Relaxed structures from a DFT study of an adlayer of EtCp on Co/Si-terminated CoSi2(110)

They can include metastable forms and reference structures, such as a clean host or a free molecule. Learned potentials proposed many of the starting structures, and made any amorphous part.

A slab (C14Co30H18Si60), relaxed in rev-vdW-DF2 with the first 54 atoms held:
122
Lattice="11.3475 0 0 -3.7825 10.6985 0 0 0 27.5" pbc="T T F"
Co 0 0 6
Si 6.935 0.446 6
Si 9.456 1.337 6
Co 5.043 1.783 6
Si 0.63 2.229 6
Si 3.152 3.12 6
Co -1.261 3.566 6
Si 5.674 4.012 6
Si 8.195 4.904 6
Co 3.783 5.349 6
Si -0.63 5.795 6
Si 1.891 6.687 6
Co -2.522 7.132 6
Si 4.413 7.578 6
Si 6.935 8.47 6
Co 2.522 8.915 6
Si -1.891 9.361 6
Si 0.63 10.253 6
Si 1.261 0.446 7.891
Co 8.195 0.892 7.891
Si 3.783 1.337 7.891
Si 6.304 2.229 7.891
Co 1.891 2.675 7.891
Si 8.826 3.12 7.891
Si 0 4.012 7.891
Co 6.935 4.458 7.891
Si 2.522 4.904 7.891
Si 5.043 5.795 7.891
Co 0.63 6.241 7.891
Si 7.565 6.687 7.891
Si -1.261 7.578 7.891
Co 5.674 8.024 7.891
Si 1.261 8.47 7.891
Si 3.782 9.361 7.891
Co -0.63 9.807 7.891
Si 6.304 10.253 7.891
Co 0 0 9.783
Si 6.935 0.446 9.783
Si 9.456 1.337 9.783
Co 5.043 1.783 9.783
Si 0.63 2.229 9.783
Si 3.152 3.12 9.783
Co -1.261 3.566 9.783
Si 5.674 4.012 9.783
Si 8.195 4.904 9.783
Co 3.783 5.349 9.783
Si -0.63 5.795 9.783
Si 1.891 6.687 9.783
Co -2.522 7.132 9.783
Si 4.413 7.578 9.783
Si 6.935 8.47 9.783
Co 2.522 8.915 9.783
Si -1.891 9.361 9.783
Si 0.63 10.253 9.783
Co 1.875 2.692 11.611
Co 0.611 6.223 11.589
Co 5.673 8.037 11.616
Si 1.253 0.465 11.68
Co 8.197 0.896 11.723
Si 3.747 1.366 11.653
Si 6.265 2.223 11.71
Si 8.858 3.109 11.678
Si -0.027 3.993 11.737
Co 6.94 4.46 11.725
Si 2.517 4.921 11.68
Si 5.019 5.824 11.671
Si 7.561 6.735 11.701
Si -1.293 7.548 11.718
Si 1.285 8.409 11.667
Si 3.761 9.328 11.732
Co -0.629 9.782 11.703
Si 6.333 10.242 11.682
Si 0.718 10.276 13.35
Si 9.583 1.37 13.448
Si 5.524 3.961 13.435
Si 8.323 4.937 13.357
Si 6.983 0.471 13.531
Co 3.757 5.387 13.537
Si -0.516 5.844 13.513
Si -1.965 9.296 13.476
Co 0.03 0.009 13.556
Si 0.72 2.252 13.588
Si 3.061 3.166 13.566
Si 1.823 6.657 13.561
Si 4.463 7.607 13.562
Si 6.862 8.491 13.574
Co 4.973 1.758 13.659
Co -1.261 3.597 13.711
Co 8.815 7.086 13.714
Co 2.483 8.923 13.675
C 4.475 0.381 15.301
C 8.568 4.181 15.322
C 1.285 9.657 15.348
H 7.873 3.35 15.447
C 8.05 5.609 15.354
C 6.84 0.555 15.512
H 6.984 5.803 15.495
C 5.545 1.337 15.588
C 2.709 9.787 15.556
H 3.46 0.532 15.681
H 0.673 8.851 15.757
C -1.465 4.219 15.932
C -2.251 6.389 15.98
H 7.696 0.898 16.105
H 3.312 9.074 16.12
H -0.911 3.337 16.25
C -1.178 5.542 16.35
H 0.612 6.672 16.297
H -2.372 7.418 16.318
H 4.372 2.905 16.46
H 6.107 3.202 16.524
H 1.365 4.306 16.506
C 5.344 2.413 16.633
C 0.089 5.997 17.005
C 1.05 4.875 17.395
H 1.955 5.287 17.863
H -0.162 6.62 17.883
C 5.399 1.839 18.057
H 0.588 4.176 18.108
H 4.61 1.088 18.209
H 6.368 1.356 18.256
H 5.26 2.637 18.802

A slab (C21Co30H27Si60), relaxed in rev-vdW-DF2 with the first 54 atoms held:
138
Lattice="11.3475 0 0 -3.7825 10.6985 0 0 0 27.5" pbc="T T F"
Co 0 0 6
Si 6.935 0.446 6
Si 9.456 1.337 6
Co 5.043 1.783 6
Si 0.63 2.229 6
Si 3.152 3.12 6
Co -1.261 3.566 6
Si 5.674 4.012 6
Si 8.195 4.904 6
Co 3.783 5.349 6
Si -0.63 5.795 6
Si 1.891 6.687 6
Co -2.522 7.132 6
Si 4.413 7.578 6
Si 6.935 8.47 6
Co 2.522 8.915 6
Si -1.891 9.361 6
Si 0.63 10.253 6
Si 1.261 0.446 7.891
Co 8.195 0.892 7.891
Si 3.783 1.337 7.891
Si 6.304 2.229 7.891
Co 1.891 2.675 7.891
Si 8.826 3.12 7.891
Si 0 4.012 7.891
Co 6.935 4.458 7.891
Si 2.522 4.904 7.891
Si 5.043 5.795 7.891
Co 0.63 6.241 7.891
Si 7.565 6.687 7.891
Si -1.261 7.578 7.891
Co 5.674 8.024 7.891
Si 1.261 8.47 7.891
Si 3.782 9.361 7.891
Co -0.63 9.807 7.891
Si 6.304 10.253 7.891
Co 0 0 9.783
Si 6.935 0.446 9.783
Si 9.456 1.337 9.783
Co 5.043 1.783 9.783
Si 0.63 2.229 9.783
Si 3.152 3.12 9.783
Co -1.261 3.566 9.783
Si 5.674 4.012 9.783
Si 8.195 4.904 9.783
Co 3.783 5.349 9.783
Si -0.63 5.795 9.783
Si 1.891 6.687 9.783
Co -2.522 7.132 9.783
Si 4.413 7.578 9.783
Si 6.935 8.47 9.783
Co 2.522 8.915 9.783
Si -1.891 9.361 9.783
Si 0.63 10.253 9.783
Si 1.26 0.482 11.639
Si 8.825 3.122 11.641
Co 6.962 4.463 11.625
Si 5.096 5.795 11.598
Si 3.781 9.347 11.643
Co 8.199 0.889 11.691
Si 3.812 1.356 11.726
Si 6.296 2.265 11.658
Co 1.914 2.695 11.725
Si -0.031 4.01 11.749
Si 2.566 4.916 11.684
Co 0.643 6.24 11.739
Si 7.587 6.681 11.689
Si -1.262 7.542 11.657
Co 5.666 8.031 11.657
Si 1.292 8.465 11.722
Co -0.631 9.801 11.722
Si 6.32 10.267 11.679
Si -2.03 9.306 13.331
Si 6.875 0.428 13.374
Co 3.995 5.407 13.45
Si 9.554 1.344 13.469
Si 0.595 2.2 13.515
Si 3.288 3.219 13.512
Si 5.751 4.008 13.54
Si 8.192 4.93 13.526
Si -0.713 5.796 13.536
Si 2.02 6.662 13.532
Si 4.358 7.577 13.461
Si 6.82 8.434 13.48
Si 0.607 10.249 13.487
Co 10.006 3.54 13.607
Co 8.754 7.177 13.633
Co 7.567 10.652 13.596
Co 5.119 1.775 13.664
Co 2.567 8.951 13.655
C 2.306 3.967 15.07
C 1.729 5.463 15.08
C 1.081 3.039 15.192
C 0.192 5.333 15.207
C -0.197 3.861 15.348
C -2.17 8.459 15.311
C -2.643 9.941 15.291
C 3.027 10.279 15.338
C 6.271 1.042 15.412
C 4.834 0.95 15.544
C 8.009 7.619 15.543
C 6.795 8.52 15.458
C 1.91 9.369 15.542
C 7.268 9.944 15.509
C 0.651 10.196 15.457
H 1.782 0.011 15.724
H 8.014 2.293 15.674
H -1.216 8.22 15.786
H 4.019 10.088 15.752
H 2.965 3.857 15.949
H 1.209 2.289 15.992
H -0.203 5.958 16.027
H 2.149 5.971 15.966
H 5.902 8.23 16.021
H -0.196 9.876 16.063
H 6.773 10.69 16.134
H 4.272 1.651 16.171
C 7.073 2.058 16.195
H 6.5 3.001 16.211
H 1.972 8.495 16.196
H 7.149 5.825 16.344
H 8.91 5.891 16.431
H 10.169 2.383 16.561
C -1.006 3.473 16.586
H 9.341 3.931 16.556
C 8 6.496 16.554
C 7.361 1.6 17.631
H 8.018 0.717 17.657
C -0.309 3.846 17.904
H 0.695 3.397 17.967
H -0.193 4.937 18.003
C 7.917 7.019 17.995
H 6.431 1.339 18.16
H 7.861 2.402 18.194
H 7.004 7.612 18.156
H -2.568 7.66 18.234
H 7.906 6.183 18.711
H -0.891 3.493 18.769

A slab (C21Co30H27Si60), relaxed in rev-vdW-DF2 with the first 54 atoms held:
138
Lattice="11.3475 0 0 -3.7825 10.6985 0 0 0 27.5" pbc="T T F"
Co 0 0 6
Si 6.935 0.446 6
Si 9.456 1.337 6
Co 5.043 1.783 6
Si 0.63 2.229 6
Si 3.152 3.12 6
Co -1.261 3.566 6
Si 5.674 4.012 6
Si 8.195 4.904 6
Co 3.783 5.349 6
Si -0.63 5.795 6
Si 1.891 6.687 6
Co -2.522 7.132 6
Si 4.413 7.578 6
Si 6.935 8.47 6
Co 2.522 8.915 6
Si -1.891 9.361 6
Si 0.63 10.253 6
Si 1.261 0.446 7.891
Co 8.195 0.892 7.891
Si 3.783 1.337 7.891
Si 6.304 2.229 7.891
Co 1.891 2.675 7.891
Si 8.826 3.12 7.891
Si 0 4.012 7.891
Co 6.935 4.458 7.891
Si 2.522 4.904 7.891
Si 5.043 5.795 7.891
Co 0.63 6.241 7.891
Si 7.565 6.687 7.891
Si -1.261 7.578 7.891
Co 5.674 8.024 7.891
Si 1.261 8.47 7.891
Si 3.782 9.361 7.891
Co -0.63 9.807 7.891
Si 6.304 10.253 7.891
Co 0 0 9.783
Si 6.935 0.446 9.783
Si 9.456 1.337 9.783
Co 5.043 1.783 9.783
Si 0.63 2.229 9.783
Si 3.152 3.12 9.783
Co -1.261 3.566 9.783
Si 5.674 4.012 9.783
Si 8.195 4.904 9.783
Co 3.783 5.349 9.783
Si -0.63 5.795 9.783
Si 1.891 6.687 9.783
Co -2.522 7.132 9.783
Si 4.413 7.578 9.783
Si 6.935 8.47 9.783
Co 2.522 8.915 9.783
Si -1.891 9.361 9.783
Si 0.63 10.253 9.783
Si 5.131 5.796 11.516
Si 1.262 0.476 11.634
Co 6.955 4.432 11.626
Si -1.261 7.57 11.621
Co 8.227 0.922 11.728
Si 3.791 1.378 11.68
Si 6.283 2.229 11.721
Co 1.914 2.696 11.75
Si 8.875 3.154 11.706
Si 0.001 3.995 11.697
Si 2.59 4.919 11.698
Co 0.625 6.218 11.723
Si 7.578 6.67 11.687
Co 5.63 8.024 11.669
Si 1.277 8.42 11.659
Si 3.74 9.368 11.702
Co -0.625 9.807 11.729
Si 6.314 10.263 11.677
Si -2.047 9.297 13.318
Si 0.768 10.301 13.328
Co 4.131 5.444 13.39
Si -0.794 5.821 13.389
Si 7.034 0.455 13.546
Si 9.586 1.41 13.487
Si 0.637 2.129 13.534
Si 3.287 3.304 13.543
Si 8.151 4.891 13.545
Si 4.285 7.631 13.49
Si 6.82 8.426 13.465
Si 5.789 3.918 13.609
Si 2.01 6.504 13.562
Co 8.76 7.157 13.628
Co 2.471 8.898 13.65
Co 7.558 10.643 13.59
Co 5.079 1.744 13.687
Co -1.201 3.636 13.705
C 1.491 5.264 15.042
C 2.228 3.859 15.107
C -0.025 4.936 15.118
C 4.531 0.372 15.254
C 1.115 2.808 15.279
C -2.185 8.421 15.315
C 1.275 9.598 15.277
C -2.635 9.907 15.277
C 6.783 8.515 15.434
C 6.905 0.4 15.522
C -0.209 3.508 15.474
C 7.985 7.599 15.539
C 7.271 9.933 15.491
C 5.649 1.25 15.615
C 2.696 9.65 15.559
H 3.556 0.558 15.708
H 0.625 8.828 15.693
H -1.989 10.65 15.742
H -0.591 5.598 15.796
H -1.237 8.189 15.806
H 1.341 2.038 16.034
H 2.905 3.864 15.979
H 1.738 5.815 15.97
H 5.882 8.238 15.991
H 7.772 0.695 16.123
H 6.797 10.668 16.144
H 6.995 3.621 16.213
H 3.195 8.923 16.203
H 7.023 5.872 16.336
H 8.78 5.795 16.415
C 7.922 6.473 16.543
H 4.571 2.826 16.59
H 9.303 3.617 16.586
H 10.098 2.048 16.652
C -1.06 3.136 16.669
C 5.457 2.2 16.78
C 6.656 3.078 17.109
H 7.5 2.479 17.481
H 5.216 1.582 17.671
H 6.402 3.814 17.887
C -0.394 3.526 17.997
C 7.882 6.995 17.987
H 0.59 3.046 18.109
H -0.245 4.615 18.058
H 7.019 7.659 18.148
H -2.555 7.564 18.229
H 7.803 6.159 18.699
H -1.018 3.223 18.852

A slab (C21Co30H27Si60), relaxed in rev-vdW-DF2 with the first 54 atoms held:
138
Lattice="11.3475 0 0 -3.7825 10.6985 0 0 0 27.5" pbc="T T F"
Co 0 0 6
Si 6.935 0.446 6
Si 9.456 1.337 6
Co 5.043 1.783 6
Si 0.63 2.229 6
Si 3.152 3.12 6
Co -1.261 3.566 6
Si 5.674 4.012 6
Si 8.195 4.904 6
Co 3.783 5.349 6
Si -0.63 5.795 6
Si 1.891 6.687 6
Co -2.522 7.132 6
Si 4.413 7.578 6
Si 6.935 8.47 6
Co 2.522 8.915 6
Si -1.891 9.361 6
Si 0.63 10.253 6
Si 1.261 0.446 7.891
Co 8.195 0.892 7.891
Si 3.783 1.337 7.891
Si 6.304 2.229 7.891
Co 1.891 2.675 7.891
Si 8.826 3.12 7.891
Si 0 4.012 7.891
Co 6.935 4.458 7.891
Si 2.522 4.904 7.891
Si 5.043 5.795 7.891
Co 0.63 6.241 7.891
Si 7.565 6.687 7.891
Si -1.261 7.578 7.891
Co 5.674 8.024 7.891
Si 1.261 8.47 7.891
Si 3.782 9.361 7.891
Co -0.63 9.807 7.891
Si 6.304 10.253 7.891
Co 0 0 9.783
Si 6.935 0.446 9.783
Si 9.456 1.337 9.783
Co 5.043 1.783 9.783
Si 0.63 2.229 9.783
Si 3.152 3.12 9.783
Co -1.261 3.566 9.783
Si 5.674 4.012 9.783
Si 8.195 4.904 9.783
Co 3.783 5.349 9.783
Si -0.63 5.795 9.783
Si 1.891 6.687 9.783
Co -2.522 7.132 9.783
Si 4.413 7.578 9.783
Si 6.935 8.47 9.783
Co 2.522 8.915 9.783
Si -1.891 9.361 9.783
Si 0.63 10.253 9.783
Si 5.169 5.828 11.441
Co 8.187 0.869 11.601
Si 8.815 3.1 11.645
Co 6.937 4.433 11.639
Si 7.583 6.661 11.639
Si -1.232 7.564 11.638
Si 1.206 0.466 11.716
Si 3.776 1.392 11.694
Si 6.265 2.216 11.722
Si 2.603 4.92 11.692
Co 0.678 6.228 11.747
Si 1.269 8.449 11.684
Si 3.737 9.365 11.701
Co -0.647 9.83 11.701
Si 6.302 10.257 11.684
Co 1.901 2.704 11.769
Si -0.034 3.997 11.77
Co 5.67 8.029 11.776
Co 4.239 5.504 13.311
Si 0.733 10.321 13.327
Si -2.056 9.292 13.393
Si 6.988 0.49 13.488
Si 9.376 1.405 13.481
Si 3.301 3.386 13.549
Si -0.665 5.793 13.536
Si 2.125 6.578 13.542
Co 8.825 7.078 13.453
Si 4.279 7.722 13.536
Si 0.609 2.154 13.574
Co 10.022 3.527 13.644
Si 8.183 4.874 13.551
Si 6.971 8.361 13.629
Co 5.044 1.754 13.711
Si 5.82 3.899 13.651
Co 2.456 8.978 13.679
Co 7.451 10.668 13.658
C 2.261 3.988 15.103
C 1.73 5.482 15.106
C 4.096 0.354 15.224
C 1.025 3.086 15.234
C 0.2 5.404 15.227
H 5.283 10.158 15.244
H 3.015 0.503 15.294
C 0.887 9.629 15.3
C -0.233 3.946 15.353
H 0.194 8.794 15.448
C 6.316 9.829 15.365
C 6.627 8.394 15.627
C 5.057 1.21 15.893
H 5.82 7.696 15.873
C 7.395 10.605 15.874
H 2.922 3.859 15.979
H -0.2 6.045 16.029
H 2.165 6.005 15.977
H 8.933 6.614 16.032
C 2.132 9.767 16.036
H -0.248 0.96 16.125
H 1.133 2.37 16.065
H 8.072 1.234 16.317
H 4.816 2.201 16.275
C 6.126 0.409 16.393
C 7.861 8.4 16.419
H 2.736 8.931 16.388
H 9.862 2.589 16.491
C -1.15 3.638 16.536
H 9.279 4.242 16.453
C -3.038 9.692 16.532
C 8.522 7.158 16.913
H 6.802 5.815 16.978
H -2.116 9.992 17.035
C 7.333 0.942 17.094
H 6.717 3.016 17.381
H -1.965 7.428 17.549
H 7.808 0.133 17.674
C 7.57 6.217 17.659
C -0.475 3.902 17.891
C 7.061 2.159 17.98
H 0.424 3.279 18.021
H -0.168 4.955 17.989
H 8.113 5.363 18.088
H 7.976 2.47 18.503
H 7.059 6.744 18.479
H 6.293 1.939 18.737
H -1.161 3.675 18.722

A slab (C28Co30H36Si60), relaxed in rev-vdW-DF2 with the first 54 atoms held:
154
Lattice="11.3475 0 0 -3.7825 10.6985 0 0 0 27.5" pbc="T T F"
Co 0 0 6
Si 6.935 0.446 6
Si 9.456 1.337 6
Co 5.043 1.783 6
Si 0.63 2.229 6
Si 3.152 3.12 6
Co -1.261 3.566 6
Si 5.674 4.012 6
Si 8.195 4.904 6
Co 3.783 5.349 6
Si -0.63 5.795 6
Si 1.891 6.687 6
Co -2.522 7.132 6
Si 4.413 7.578 6
Si 6.935 8.47 6
Co 2.522 8.915 6
Si -1.891 9.361 6
Si 0.63 10.253 6
Si 1.261 0.446 7.891
Co 8.195 0.892 7.891
Si 3.783 1.337 7.891
Si 6.304 2.229 7.891
Co 1.891 2.675 7.891
Si 8.826 3.12 7.891
Si 0 4.012 7.891
Co 6.935 4.458 7.891
Si 2.522 4.904 7.891
Si 5.043 5.795 7.891
Co 0.63 6.241 7.891
Si 7.565 6.687 7.891
Si -1.261 7.578 7.891
Co 5.674 8.024 7.891
Si 1.261 8.47 7.891
Si 3.782 9.361 7.891
Co -0.63 9.807 7.891
Si 6.304 10.253 7.891
Co 0 0 9.783
Si 6.935 0.446 9.783
Si 9.456 1.337 9.783
Co 5.043 1.783 9.783
Si 0.63 2.229 9.783
Si 3.152 3.12 9.783
Co -1.261 3.566 9.783
Si 5.674 4.012 9.783
Si 8.195 4.904 9.783
Co 3.783 5.349 9.783
Si -0.63 5.795 9.783
Si 1.891 6.687 9.783
Co -2.522 7.132 9.783
Si 4.413 7.578 9.783
Si 6.935 8.47 9.783
Co 2.522 8.915 9.783
Si -1.891 9.361 9.783
Si 0.63 10.253 9.783
Si 1.273 0.469 11.598
Si 6.286 2.252 11.65
Co 6.989 4.445 11.619
Si -1.235 7.549 11.626
Si 3.77 9.362 11.631
Co 8.187 0.898 11.68
Si 3.82 1.387 11.736
Co 1.923 2.71 11.729
Si 8.885 3.128 11.71
Si -0.008 4.027 11.682
Si 5.081 5.75 11.673
Co 0.686 6.233 11.744
Si 7.573 6.67 11.673
Co 5.634 7.991 11.667
Si 1.286 8.474 11.708
Co -0.632 9.818 11.718
Si 6.302 10.251 11.677
Si 2.632 4.932 11.751
Si -2.059 9.304 13.281
Si 6.871 0.455 13.391
Si 0.541 2.13 13.368
Si 4.331 7.612 13.427
Si 9.492 1.32 13.498
Si 5.867 3.967 13.509
Si -0.745 5.855 13.505
Si 2.029 6.656 13.544
Si 6.81 8.441 13.492
Si 0.596 10.269 13.483
Si 3.147 3.271 13.604
Si 8.242 4.883 13.565
Co 8.746 7.167 13.571
Co 2.55 8.96 13.63
Co 7.553 10.658 13.607
Co 5.085 1.83 13.7
Co -1.177 3.537 13.687
Co 4.201 5.42 13.829
C 1.908 3.976 15.025
C 0.526 3.285 15.087
C 1.598 5.533 15.081
C 0.071 5.655 15.241
C -2.067 8.473 15.225
C -2.584 9.946 15.233
C 2.988 10.219 15.34
C 6.303 1 15.424
C 0.618 10.235 15.446
C -0.512 4.279 15.46
H 5.941 6.013 15.49
C 8.142 7.619 15.495
C 6.914 8.478 15.479
C 1.84 9.353 15.514
C 7.342 9.919 15.549
H 1.842 0.026 15.647
C 4.856 0.974 15.559
H -1.076 8.256 15.621
H 0.509 2.414 15.761
C 4.91 5.816 15.82
H 3.975 9.997 15.751
H 8.238 1.775 15.869
H 6.984 2.976 15.989
H 2.422 3.727 15.97
H 2.119 5.949 15.956
H -0.231 6.399 15.995
H 8.201 6.732 16.129
H 6.073 8.173 16.099
H 1.858 8.449 16.128
H -0.23 9.946 16.064
H 4.328 1.66 16.228
C 7.202 1.923 16.218
H 4.166 7.91 16.327
H 5.141 3.634 16.36
H 10.795 1.118 16.532
H 9.423 0.022 16.577
C 4.723 4.602 16.617
C 4.24 6.862 16.614
C 10.522 0.06 16.652
H 9.575 3.039 16.683
C -1.352 4.053 16.699
H 9.133 4.743 16.69
C 7.106 1.674 17.726
C 3.967 4.891 17.726
C 3.664 6.308 17.733
H 7.358 0.634 17.986
H 0.308 3.543 18.031
C -0.535 4.251 17.986
H -0.118 5.268 18.047
C 7.168 10.264 18.042
H 6.09 1.877 18.098
H 3.026 9.056 18.093
H 6.879 9.213 18.198
H -3.088 10.337 18.167
H 7.798 2.337 18.27
H 3.659 4.185 18.5
H 1.763 6.914 18.526
H 10.475 0.168 18.832
C 2.839 6.993 18.785
H -1.162 4.089 18.875
C 3.193 8.465 19.005
H 4.252 8.574 19.285
H 2.946 6.442 19.734
H 2.578 8.908 19.802

A slab (C28Co30H36Si60), relaxed in rev-vdW-DF2 with the first 54 atoms held:
154
Lattice="11.3475 0 0 -3.7825 10.6985 0 0 0 27.5" pbc="T T F"
Co 0 0 6
Si 6.935 0.446 6
Si 9.456 1.337 6
Co 5.043 1.783 6
Si 0.63 2.229 6
Si 3.152 3.12 6
Co -1.261 3.566 6
Si 5.674 4.012 6
Si 8.195 4.904 6
Co 3.783 5.349 6
Si -0.63 5.795 6
Si 1.891 6.687 6
Co -2.522 7.132 6
Si 4.413 7.578 6
Si 6.935 8.47 6
Co 2.522 8.915 6
Si -1.891 9.361 6
Si 0.63 10.253 6
Si 1.261 0.446 7.891
Co 8.195 0.892 7.891
Si 3.783 1.337 7.891
Si 6.304 2.229 7.891
Co 1.891 2.675 7.891
Si 8.826 3.12 7.891
Si 0 4.012 7.891
Co 6.935 4.458 7.891
Si 2.522 4.904 7.891
Si 5.043 5.795 7.891
Co 0.63 6.241 7.891
Si 7.565 6.687 7.891
Si -1.261 7.578 7.891
Co 5.674 8.024 7.891
Si 1.261 8.47 7.891
Si 3.782 9.361 7.891
Co -0.63 9.807 7.891
Si 6.304 10.253 7.891
Co 0 0 9.783
Si 6.935 0.446 9.783
Si 9.456 1.337 9.783
Co 5.043 1.783 9.783
Si 0.63 2.229 9.783
Si 3.152 3.12 9.783
Co -1.261 3.566 9.783
Si 5.674 4.012 9.783
Si 8.195 4.904 9.783
Co 3.783 5.349 9.783
Si -0.63 5.795 9.783
Si 1.891 6.687 9.783
Co -2.522 7.132 9.783
Si 4.413 7.578 9.783
Si 6.935 8.47 9.783
Co 2.522 8.915 9.783
Si -1.891 9.361 9.783
Si 0.63 10.253 9.783
Si 5.12 5.806 11.508
Si 1.282 0.48 11.595
Co 8.174 0.924 11.594
Si 3.799 1.363 11.695
Si 6.251 2.208 11.723
Co 1.948 2.714 11.742
Si 8.857 3.119 11.688
Si 0.003 4.021 11.676
Si 2.663 4.93 11.746
Si 7.595 6.7 11.7
Si -1.236 7.544 11.657
Co 5.654 8.028 11.651
Si 1.31 8.419 11.678
Si 3.745 9.397 11.656
Co -0.621 9.788 11.714
Si 6.274 10.299 11.657
Co 0.693 6.221 11.784
Co 6.921 4.434 11.88
Si 0.53 2.15 13.347
Si -2.059 9.35 13.304
Si 0.769 10.222 13.328
Si 4.33 7.723 13.409
Si 6.838 8.499 13.447
Co 11.307 0.017 13.528
Si 7.003 0.458 13.465
Si 9.389 1.356 13.53
Si 8.401 4.976 13.466
Co 4.305 5.484 13.502
Si 3.206 3.339 13.63
Si -0.684 5.898 13.576
Si 2.155 6.531 13.59
Co 5.007 1.632 13.704
Co -1.181 3.565 13.669
Co 8.76 7.219 13.682
Co 2.533 8.923 13.67
Si 5.705 3.724 13.757
H 6.366 6.285 14.701
C 0.588 3.207 15.092
C 1.959 3.928 15.072
C 1.612 5.472 15.146
C 5.693 5.59 15.21
C 4.308 0.059 15.283
C 0.086 5.564 15.323
C -2.173 8.749 15.282
C 1.133 9.349 15.273
C -2.786 10.172 15.272
H 0.498 8.474 15.411
C 6.789 8.604 15.423
H 3.26 0.19 15.528
C -0.484 4.172 15.477
C 7.143 10.057 15.465
H 7.309 4.057 15.649
C 8.078 7.81 15.577
H 1.562 0.301 15.701
C 6.24 4.3 15.71
H 0.557 2.323 15.755
H -1.245 8.617 15.84
C 5.302 0.9 15.927
C 2.415 9.474 15.931
H 10.337 0.084 16.027
H 2.481 3.65 16.006
H 2.119 5.908 16.021
H 4.091 6.89 16.037
H 5.918 8.268 15.99
C 4.642 5.953 16.087
H -0.216 6.283 16.101
H 8.344 0.912 16.23
H 5.088 1.906 16.274
H 2.99 8.63 16.302
C 6.392 0.117 16.353
H 9.69 2.766 16.59
C -1.33 3.815 16.685
H 9.1 4.42 16.703
H 7.473 6.132 16.804
H -2.138 6.475 16.807
C 8.215 6.943 16.81
C 5.506 4.019 16.913
C 7.612 0.65 17.028
C 4.523 4.985 17.122
H 7.37 1.607 17.521
H 4.789 9.452 17.546
H 5.724 3.211 17.609
H 2.564 4.648 17.936
H 0.329 3.372 18.044
C -0.571 4.006 18.007
C 4.479 10.392 18.029
H -0.25 5.052 18.137
H 2.926 7.121 18.136
C 8.047 7.76 18.102
H 7.05 8.224 18.158
H -2.55 8.565 18.168
C 3.551 5.026 18.265
H 9.16 0.143 18.477
H 3.783 10.134 18.841
H -1.207 3.74 18.866
C 3.364 6.423 18.866
H 3.895 4.325 19.043
H 8.165 7.112 18.984
H 4.326 6.844 19.195
H 2.687 6.39 19.732
